Computed values

Crystal & Symmetry & System & Theory & Remark & Electron effective mass m* [m0] & measured \\
\hline
zinc-blende GaP & F$\bar{4}$3m, cubic & - & PBE & - & 0.10 & electron mass 0.25 m_e (n-type, cyclotron mass, B along [100], pulsed-field cyclotron resonance) \\
Zn$_{2}$STe & R3m, rhombohedral & ε_[0001] = -0.5%, uniaxial & PBEsol & doubtful: the gap is so narrow that the bands may be inverted & 0.11 & - \\
InAlN$_{2}$ & R3m, rhombohedral & under biaxial strain of +3% in the (0001) plane & PBEsol & - & 0.11 & - \\
2H-AlN & - & P = 3 GPa & PBE+D3(BJ) & - & 0.31 & - \\
antifluorite K$_{2}$Te & - & under biaxial strain of +2% in the (001) plane & PBEsol & - & 0.29 & - \\
AlB$_{2}$N$_{3}$ & I$\bar{4}$m2, tetragonal & under biaxial strain of +0.5% in the (100) plane & PBEsol & - & 0.43 & - \\
2H-SnS2 & P-3m1 & +1% biaxial strain in the (0001) plane & r2SCAN+D3(BJ) & - & 0.43 & - \\
cubic BaF$_{2}$ & Fm$\bar{3}$m, cubic & +3% [110] uniaxial strain, lateral dimensions fixed & PBE & - & 0.48 & - \\
Al$_{2}$BP$_{3}$ & I$\bar{4}$m2, tetragonal & ε_[100] = -0.5%, uniaxial & optB86b-vdW & - & 0.34 & - \\
MgZnSe$_{2}$ & P3m1, trigonal & under biaxial strain of +1% in the (0001) plane & PBEsol+D3 & - & 0.13 & - \\
LiIS3 & P63 & - & PBEsol+D3 & - & 0.64 & - \\
geikielite (MgTiO$_{3}$) & R$\bar{3}$, rhombohedral & - & r2SCAN & doubtful & 3.81 & - \\
Ga$_{2}$AlPAs$_{2}$ & I$\bar{4}$m2, tetragonal & - & rSCAN & doubtful & 0.11 & - \\
B6O & R-3m & - & revPBE & - & 0.34 & - \\
MgAl$_{2}$Se$_{4}$ & Fd$\bar{3}$m, cubic & - & r2SCAN & - & 0.36 & - \\
GaAl$_{2}$P$_{2}$As & P3m1, trigonal & constrained to the InAl$_{2}$P$_{2}$As lattice & rSCAN & doubtful & 0.36 & - \\
cubic SrF2 & Fm-3m & at 5 GPa & PBE & - & 0.51 & - \\
Ca$_{2}$ZnN$_{2}$ & I4/mmm, tetragonal & - & PBEsol & - & 1.24 & - \\
bromellite (BeO) & - & - & PBE+D3(BJ) & - & 0.60 & - \\
periclase (MgO) & - & (111) biaxial strain, ε$_{∥}$ = -3.6%, ε$_{⊥}$ = 0 & PBEsol & - & 0.37 & - \\
tetragonal GeS$_{2}$ & I$\bar{4}$2d, tetragonal & - & PBE & doubtful & 1.15 & - \\
ScTaO$_{4}$ & I$\bar{4}$m2, tetragonal & constrained to the YTaO$_{4}$ lattice & PBE & doubtful & 0.54 & - \\
cubic BAs & F$\bar{4}$3m, cubic & - & GLLB-SC & - & 0.29 & - \\
C & Fd-3m & -1.6% biaxial strain in the (001) plane & SCC-DFTB (tight binding) & - & 0.37 & unstrained C (diamond, Fd-3m): electron mass 0.386 m_e (single crystal, conductivity, time-resolved cyclotron resonance) \\